First-principles data

At the HISS level, a C dangling bond (backed by three Si) with added SH near the interface of SiO2 on the polar faces of 4H-SiC (interface 2 (SiO2 on the carbon face, (000-1), of 4H-SiC), 0.9 Å into the 4H-SiC) (remark: one site in one model; shallow levels aren't counted; a lower structure may be missing) shows a favoured charge state with the Fermi energy at the 4H-SiC VBM of 1 e and an equilibrium defect charge with E_F aligned to the bottom of the conduction band of 4H-SiC of 0.00 e.